vacuum-separated HfO$_{2}$ (010) slab containing 6 cation layers and constructed from the monoclinic structure (space group P21/c), with 2 HCl taken up on each face per 26 Å² cell | HSE06 on r2SCAN+rVV10 geometries (remark: this method missed its lab check; sensitive to the arrangement of H; the k-mesh can miss a band edge) | ionisation potential from the bulk valence band maximum averaged over the two faces 9.19 eV